| compound | theory | new Ti–P bond length in the first product [Å] | MBO(Ti–P) for the new bond in the first product | q_Ti (Hirshfeld, product 1) [e] | length of the new hydrogen–chlorine bond in the second reaction product [Å] | H–Cl Mayer bond order in the second product (new bond) |
|---|---|---|---|---|---|---|
| protonolysis reaction TiCl4(g) + PH3(g) → Ti(PH2)Cl3(g) + HCl(g) | ωB97X-D3(BJ) | 2.38 | 1.14 | 0.38 | 1.28 | 0.99 |